{"compound": "reconstructed F-terminated a-Al2O3 surface", "system": "one impact of a neutral 35 eV Ar atom, at normal incidence, aiming point 0.1 Å from the highest-lying atom (F), impact line 0.07 Å from F 1.3 Å higher than the top and 0.98 Å from Al at the top, slab temperature 0 K", "method": "r²SCAN molecular dynamics", "remark": "one trajectory, not a mean; a learned potential made the glass", "maximum F recoil energy in the slab [eV]": 22.69}